Calculations on the Zn interstitial at the a-SiO2/a-InGaZnO4 interface, structural model 2 (3.9 Å into the amorphous SiO2 from interface 2, bonded to 3 O at charge +2, unbonded at charge 0) with r2SCAN (remark: one site in one model; one charge is only metastable; a lower electronic state wasn't relaxed; not converged with the cell's size; its depth differs with its charge; the same calculation in HSE06 missed its lab check) yield a transition level above valence band of amorphous InGaZnO4 (+2/0) of 2.77 eV.